With HSE06 on r2SCAN+rVV10 geometries, we obtain for a polar o-phase (Pca21) ZrO2 (011) film with 8 layers of metal ions and vacuum on both sides (ε_biaxial = -1.5%, 1 OH⁻(ads) on P+ and 1 H⁺(ads) on P− per cell of area 37 Å², polar axis ∥ [001]) (remark: not checked against measurements; sensitive to the arrangement of H; the k-mesh can miss a band edge) an electron affinity χ of the positively poled surface, referenced to the bulk conduction band minimum of 2.45 eV and an E_ea relative to the bulk conduction-band edge (negatively polarised face) of 1.40 eV.